DFT results

Task: estimate the r2SCANh result for OsBaF6 (space group R-3m).
Answer: magnetic moment per atom 0.2 μB/atom

Task: estimate the vdW-DF-C09 result for CrCoY2O6 (space group R-3).
Answer: magnetic moment per atom 0.3 μB/atom